Simulation summary

Formula; Symmetry; System; Theory; Remark; Result
4H-SiC; P63mc; Fe on Si's site, 4H polytype, charge -2, spin 2, on the hexagonal site of Si, about Cs symmetry, nucleus: Si with 4 C at 1.82 to 1.91 Å, 3.07 Å from the atom with the most spin, mean of 2 alike, the higher in isotropic coupling's size of 2 such; DD-PBE0 on HSE06 geometries; "sensitive to the k-mesh; the isotropic part lacks core polarization"; "isotropic HFCC of ²⁹Si -4.59 MHz; axial spin-dipolar term b of the ²⁹Si A-tensor (A∥ = a_iso + 2b) -0.56 MHz"
reaction CH3C(CH2)O* + O* → CH2C(CH2)O* + OH* on the Ru(10-15) surface; -; -; r²SCAN+rVV10//rev-vdW-DF2; not checked against measurements; reaction energy relative to isolated adsorbed species, without coadsorbate interactions 0.00 eV
amorphous SiO2 bearing 4.1 OH groups per square nanometer; -; "N atom (in a molecule with no bond to the surface; bonded to H and 2 C) of intact adsorbed imidazole, coverage 0.69 × 10¹⁴ cm⁻²"; r²SCAN+rVV10; "one small patch, and a learned potential made the glass; the surface is metastable, as it has a lower form"; "bond distance R(N–H) 1.01 angstrom; smallest bonded N–C distance 1.35 angstrom; N-C bond length (max) 1.37 angstrom; height above the topmost non-hydrogen atom of the adsorbate-free surface -0.7 angstrom"
solid Zr(C15H28N3)(hmds)(NMe2)2 (C15H28N3 has SMILES CN(C)C(=NC1CCCCC1)[N-]C1CCCCC1); -; molecular crystal, space group P-1, 2 formula units per primitive cell; rev-vdW-DF2; -; ρ_calc 1.227 g/cm3
the gas-phase ligand exchange NbBr5 + SiH2Cl2 → NbBr4Cl + SiH2BrCl; -; -; PW6B95-D3(BJ)//ωB97X-D3(BJ); not checked against measurements; enthalpy of reaction at 298 K 6.8 kJ/mol
NH4⁺-assisted Si–O cleavage by aqueous HF2⁻ in the SiF3-OSi(OH)3 model of SiO2; -; with 3 extra water molecules treated explicitly, 1 mol L⁻¹ preassembled etchant, via an associative pathway; PBE0-D3(BJ)/SMD//B3LYP-D4; this method missed its lab check; "Gibbs free energy of the reactant complex relative to the separated reactants at 25 °C 5.5 kJ/mol; ΔG at 25 °C from the separated reactants to the first transition state (Si–F bond formation with hydrogen transfer) 15.2 kJ/mol; ΔG of the first intermediate (adduct) vs. separated reactants at 25 °C -24.4 kJ/mol; G_rel of the second TS (H transfer and Si–F bond formation, 25 °C, zero at the isolated reactants) 3.3 kJ/mol; relative Gibbs energy of the adduct INT2 (25 °C, separated reactants as zero) -20.8 kJ/mol; G(INT3, adduct) − G(separated reactants) at 25 °C -27.6 kJ/mol"
SF6 adsorption on OH- and H-covered Si(100)-2×1, one OH and one H per dimer, all OH on the same side of the row; -; coverage 0.85 per nm², reacted: split into SF4 (unbound) and 2 × F (on Si), 2 S-F bonds opened; r²SCAN+rVV10; "not checked against measurements; other products may be lower"; reactive adsorption energy from the gas (negative if exothermic) -3.87 eV
missing O atom near the interface of amorphous Al2O3 with amorphous In3GaZn2O8; -; 2.1 Å into the amorphous Al2O3 from interface 2, total charge 0, reaction: the O vacancy + H2 → 2 H on its cations; HSE; "one path at one site in one model; may include a change elsewhere in the stack; not checked against measurements"; energy of the final state with respect to the neutral site plus free H2 -0.33 eV
ZrSiO4 with an amorphous structure; -; reaction Si-O + H2O → Si-OH + H-O of one molecule with one Si-O bond, at one 1.62 Å bond picked for a low product, with the attacked Si bonded to 4 O, and the leaving O to 1 Si and 2 Zr at angles of 90° and 171° to the bond, with the molecule beside it, before it reacts; r²SCAN+rVV10; "a learned potential made the glass; other bonds change too"; "interatomic distance from the attacked Si center to the leaving-group O 1.62 angstrom; distance between the attacked Si and the O of the molecule 2.57 angstrom; r(O_mol···H_transferred) 0.98 angstrom; O···H distance (leaving atom to transferred atom) 3.01 angstrom"
bare W(110) slab; -; "reaction MoOCl4 → MoOCl3* + Cl* at a full inhibitor layer of (dimethylamino)trimethylsilane (bound by SiMe3(NMe2) → SiC5H14N* + ½ H2; 2.0 per nm²), less one molecule per cell,, 10 Pa gas pressure, 1.48 nm² cell"; transition-state theory on optB88-vdW//r²SCAN+rVV10; "not checked against measurements; its electronic state is in doubt; with estimated vibrations"; "log10 of net reaction events per site per second at 250 °C, disregarding competing reactions 4.2; log10 of net reaction events per site per second at 400 °C, disregarding competing reactions 4.1; log10 of net reaction events per site per second at 550 °C, disregarding competing reactions 4.1"
bare monoclinic ZrO2(-111); -; reaction SiMe3(NMe2) → SiMe3* + NMe2* (dissociative adsorption), 1.33 nm² cell; RPBE//r²SCAN+rVV10; not checked against measurements; "pre-reaction adsorption energy, negative when bound 0.30 eV; energy of the product relative to the separated reactants 1.07 eV; energy of the product at the best site found, relative to the separated reactants 0.31 eV"
aqueous Si-N acid hydrolysis of SiH(OH)2-NHSiH3 (SiN cluster model) with H3O⁺; -; 1 M etchant, 3 more waters treated explicitly, associative channel; PBE0-D3(BJ)/SMD//B3LYP-D4; "this method missed its lab check; the change with temperature is unreliable; the vibrations don't confirm a saddle; ωB97M-V's Si-N barriers are far below those from measured etch rates"; "log10 of the reaction rate per bond in 1/s from the Eyring equation at 80 °C with 1 M etchant 5.1; log10 of the reaction rate per bond in 1/s from the Eyring equation at 160 °C with 1 M etchant 4.8"
melt-quenched amorphous InGaZnO4 (quench rate 3 K/ps); -; "Zn atom (neighbours O at 1.91, 2.06 and 2.18 Å; H at 1.66 Å; nearest metal Zn at 2.74 Å; 1.61 Å from the defect) at an O vacancy holding one H (charge +1; as H on metal; the missing O was bonded to 2 Ga and 2 Zn; nearest metals Zn at 1.6 Å, Zn at 2.2 Å, Ga at 2.3 Å, Ga at 2.6 Å and Ga at 3.5 Å)"; HSE06 on r²SCAN geometries; "such values missed their lab check; a learned potential made the glass"; "⁶⁷Zn NQCC (C_Q) -30.1 MHz; electric field gradient asymmetry parameter 0.66"
wurtzite AlN; P6_3mc, #186; Ru_Al defect, spin state with total moment 0 μB for defect charge +1 and 1 μB for defect charge 0; HSE; "from an extrapolated curve; such barriers missed their lab check, and real ones can be far lower"; classical e⁻ capture barrier (CCD curve crossing, q_initial = +1) 1.40 eV
F occupying the oxygen site in amorphous 1:1:2 In-Ga-Zn oxide; -; average over sites; HISS; "a learned potential made the glass; not checked against measurements"; "O vacancy filling energy relative to ½F2 (q = 0 empty, q = +1 filled, EF at the CBM, negative if exothermic) -4.12 eV; O vacancy filling energy relative to ½F2 (q = +2 empty, q = +1 filled, EF at the CBM, negative if exothermic) -5.23 eV"
gaseous PdBr2; -; name: palladium dibromide; ωB97X-D3(BJ); -; "stockholder (Hirshfeld) charge on Pd 0.52 e; Hirshfeld charge on each Br atom -0.26 e"
the Al-rich antiphase boundary on (1 0 0) with displacement vector 1/2[1 -1 1] in CsCl-type RhAl; -; -; r²SCAN; not checked against measurements; APB formation energy per unit area, elemental Al as the reservoir 0.312 J m-2
HBr-adsorbed Ge(100) (θ = 0.8 HBr/nm², clean starting surface: p(2×2), buckled dimers); -; 1.28 nm² supercell; RPBE//r²SCAN+rVV10; r2SCAN+rVV10 missed its lab check on level shifts; modification-induced vacuum level shift, measured against the potential deep inside the slab 0.26 eV
gaseous Nb(NEt2)2⁻; -; anion of: bis(diethylamido)niobium; ωB97M-V//ωB97X-D3(BJ); -; spin multiplicity of the ground state 3
bare (0001) surface of α-Al2O3; -; "surface O atom (bonded to 2 Al, and to W of the adsorbate; 0.3 Å above the adsorbate-free surface's top heavy atom) beside reacted WF6 (split into F4W (on Al and O) and 2 × F (on Al)), coverage 0.73 × 10¹⁴ cm⁻²"; PBEsol ΔSCF on r²SCAN+rVV10 geometries; "its lab check passed, but had no case like this; other products may be lower; less sure, as electrons probably drifted into a level that the hole pulls down"; "O 1s core-level binding energy (CLBE, from the surface's pre-adsorption vacuum level, aligned to one measured peak) 537.14 eV; ΔBE(O 1s) vs. the substrate peak 1.67 eV"
ReCoB; Pnma, #62; r2SCAN-optimized geometry with lattice parameters b < a < c; HSE06 + Boltzmann transport with a constant mean free path; not checked against measurements; "transverse ordinary magnetoresistance Δρ/ρ0 (three-axis mean, B × mean free path = 100 T·nm) 1.3 %; transverse ordinary magnetoresistance Δρ/ρ0 (three-axis mean, B × mean free path = 1000 T·nm) 39 %; relative resistivity change from orbital motion in a longitudinal magnetic field, averaged over three axes at Bℓ = 100 T nm 0.53 %; relative resistivity change from orbital motion in a longitudinal magnetic field, averaged over three axes at Bℓ = 1000 T nm 9.0 %"
the gas-phase abstraction Ir(acac)(cod) + H → Ir(cyclo[CH2CH2CHCHCH2CHCHCH])(acac) + H2; -; acac: acetylacetonate, cod: 1,5-cyclooctadiene; r²SCAN-D4//ωB97X-D3(BJ); the same calculation in ωB97M-V missed its lab check on transition metals' reaction enthalpies; enthalpy of reaction at 298 K -69.4 kJ/mol
Cl–K pair (neutral atoms, isolated); -; lowest-energy state found, with respect to the isolated atoms; scalar-relativistic MP2; not checked against measurements; "E_int at R = 1.6 Å 8.878 eV; E_int at R = 1.8 Å 2.189 eV; E_int at R = 2 Å -1.477 eV; E_int at R = 2.2 Å -3.312 eV"
Fe–Re pair (neutral atoms, isolated); -; lowest-energy state found, with respect to the isolated atoms; scalar-relativistic ωB97M-V; not checked against measurements; "E_int at R = 0.3 Å 10658.4 eV; E_int at R = 0.35 Å 7057.6 eV; E_int at R = 0.4 Å 4768.8 eV; E_int at R = 0.45 Å 3321.1 eV; E_int at R = 0.5 Å 2379.0 eV; E_int at R = 0.6 Å 1281.6 eV"
gaseous IrMe3; -; name: trimethyliridium; ωB97M-V//ωB97X-D3(BJ); -; "proportion of Ir 5d character in the extra electron's orbital in the optimised anion structure 65 %; proportion of C 2p character in the extra electron's orbital in the optimised anion structure 24 %; proportion of H 1s character in the extra electron's orbital in the optimised anion structure 4 %; rms radius of the anion orbital holding the extra electron after geometry relaxation 1.6 angstrom"
1T-PtTe2; -; at the r2SCAN equilibrium geometry; r²SCAN with spin–orbit coupling; without dispersion, so weakly bound layers or chains may lie too far apart; "specific Sharvin conductance, (0001) plane 0.328 ×10¹⁵ S/m²; specific Sharvin conductance, (10-10) plane 0.306 ×10¹⁵ S/m²; specific Sharvin conductance, (11-20) plane 0.309 ×10¹⁵ S/m²; specific Sharvin conductance, (10-11) plane 0.309 ×10¹⁵ S/m²"
hydroxylated In2O3 (bixbyite) (111), 3.4 bridging OH/nm^2; -; reaction O-H* + In(acac)3 → O-In(acac)2* + Hacac (first ligand exchange), 1.78 nm² supercell; RPBE//r²SCAN+rVV10; "r2SCAN+rVV10 missed its lab check on barriers; crowded by its periodic images"; "ΔE‡ (from the adsorbed state) 0.46 eV; saddle-point energy relative to the separated reactants 1.75 eV; ΔE‡_rev (adsorbed products) 0.36 eV"
polar orthorhombic (Pca21) ZrO2 with Ca on 3.12% of the cation sites and compensating vacancies on 1.56% of the O sites; -; (111) film at +1% biaxial strain, one quasi-random Zr31CaO63 cell, uniform polarization reversal through the tetragonal structure; GGA-PBEsol; "the same calculation in r2SCAN+rVV10 missed its lab check; real films switch at far lower fields"; "Ec,int from the path's maximum slope, forward direction 7.4 MV/cm; backward-switching intrinsic Ec, from the steepest gradient of the energy–polarization path 5.2 MV/cm"
solid Ga2(C12H18N2O2)(Me)4 (C12H18N2O2 has SMILES CC([O-])=CC(C)=NCCN=C(C)C=C(C)[O-]); -; molecular crystal, space group P-1, 1 formula unit per primitive cell, hypothetical packing copied from the Al analogue; rev-vdW-DF2; -; shortest intermolecular Ga···C distance 4.06 angstrom
Mn(OAc)2(g) dissociating to Mn(OAc)(g) and OAc(g); -; -; PBE0-D3(BJ)//ωB97X-D3(BJ); not checked against measurements; bond dissociation energy at 0 K 4.61 eV
β-Si3N4; -; N_Si defect, charge +1, atom: N with 4 N at 1.51 to 1.54 Å, part of the defect; PBEsol ΔSCF on r²SCAN geometries; "such values missed their lab check; less sure, as charge may have moved towards the hole"; N 1s core-level binding energy shift relative to the average over N sites in the perfect crystal 7.96 eV
the gas-phase abstraction Rh(C2H4)2(acac) + CH3 → Rh(CH3C(O)CHC(CH2)O)(C2H4)2 + CH4; -; acac: acetylacetonate; PBE0-D3(BJ)//ωB97X-D3(BJ); the same calculation in ωB97M-V missed its lab check on transition metals' reaction enthalpies; enthalpy of reaction at 298 K -46.8 kJ/mol